At the DFT (r2SCAN) level, polar orthorhombic ZrO₂ with Si substituting for 6.25% of the cations (stress-free, one quasi-random Zr30Si2O64 cell, uniform polarization reversal with the polar and spacer layers swapping roles) (remark: the same calculation in r2SCAN+rVV10 missed its lab check; real films switch at far lower fields) shows an intrinsic coercive field from the maximum slope of the switching path, forward of 23.8 MV/cm and a homogeneous-switching coercive field from the path's steepest slope, backward of 6.8 MV/cm. At the r²SCAN+rVV10//rev-vdW-DF2 level, the reaction Al(C2H5)(Cp)* → Al(Cp)* + C2H5* on Al/Rh-terminated RhAl(110) (remark: the same calculation in rev-vdW-DF2 missed its lab check) shows an activation energy (Ea) relative to the adsorbed reactant state of 1.23 eV.